Calculated properties

Within r²SCAN+SOC, rock-salt scandium monosulfide (Fm3̄m) is found to have an electronic DOS in a window of about ±0.4 eV centered on the Fermi energy of 0.544 states/eV per atom. Within PBEsol, a (100) thin film of Pd₇Ni₅ (thickness ~11 Å, Au replacing the outermost Ni atoms) is found to have a net magnetic moment μ of 0.42 μB/atom. Within r2SCAN, a (101̄0)-oriented Sr₂Ni₄GeSi surface (P3̄m1) (7.0 Å thick) is found to have an electronic DOS in a window of about ±0.2 eV centered on the Fermi energy of 0.661 states/eV per atom. Within HSE06, a Si-for-Ge substitution (Si_Ge) in clinopyroxene magnesium metagermanate (1/8 substitution) is found to have an a-axis lattice constant of 9.596 angstrom, a b-axis lattice constant of 8.952 angstrom, a lattice parameter c of 5.145 angstrom, an average of the 4 shortest interatomic distances from the doping site of 1.646 angstrom and a change in cell volume per atom of -0.845 %. Within PET-OMAD-S (machine-learned potential), MgPd₅Zn₂ (I4/mmm) is found to have a cell volume per atom of 14.3 Å³ per atom. Within PET-OMat-S (machine-learned potential), a neutral Rh-on-vanadium antisite defect (Rh_V) in VRh₂Pt (Ama2) (32-atom simulation cell, with respect to the elemental phases) is found to have a formation energy E_f of 2.02 eV. As substituting for Ag in AgAlS2 (P3m1) (1 in 9) was studied in r²SCAN+rVV10, where its net spin magnetic moment per cell equals 2 μ_B and its max. atomic spin moment ms equals 0.482 μ_B. Within r2SCAN, a (0001)-oriented Ca₄Ga₂Al surface (R3̄m) (16.7 Å thick) is found to have an average nearest-neighbour interatomic distance of 3.152 angstrom, a slab thickness between the outermost nuclei of 14.87 angstrom and a minimum distance between any two atoms of 3.116 angstrom. a (100)-oriented RbICl surface (P1̄) (4.6 Å thick) was studied in PBEsol, where its theoretical lowest direct bandgap equals 2.002 eV. The (10-10) surface of Ra2SrPo3 (P-3m1) (8.7 Å film) was studied in TM, where its electron affinity equals 3.07 eV. Within r2SCAN, a (101̄0)-oriented NbCrP surface (P6̄2m) (5.5 Å thick) (remark: doubtful: it includes the strain energy of another functional's geometry) is found to have an E_surf of 2.24 J/m^2. An O-for-N substitution (O_N) (site 1 of 4) in Zr₃Ti₅N₈ (R3̄m) (x_O = 12.5%) was studied in r2SCAN, where its a-axis lattice constant equals 3.086 angstrom, its lattice parameter c equals 60.95 angstrom, its average of the 6 shortest interatomic distances from the doping site equals 2.280 angstrom and its change in cell volume per atom equals 0.204 %. An Au-for-Ni substitution (Au_Ni) (site 2 of 3) in Y₂Ni₄ZnAs₃ (C222) (1/12 substitution) was studied in LDA, where its electronic DOS in a window of about ±0.4 eV centered on the Fermi energy equals 0.524 states/eV per atom. A (001)-oriented surface of potassium hexabromoiridate(IV) (C2/m) (5.9 Å thick) was studied in SevenNet-0 (machine-learned potential) (remark: doubtful), where its E_surf equals 0.04 J/m^2. Within r2SCAN, the (001) surface of RbKS (Pnma) (9.4 Å film) is found to have an E_surf of 0.28 J/m^2. TiCo₃ (C2/m) was studied in r2SCAN (remark: doubtful), where its a-axis lattice constant equals 8.777 angstrom, its b-axis lattice constant equals 5.068 angstrom and its lattice parameter c equals 6.922 angstrom.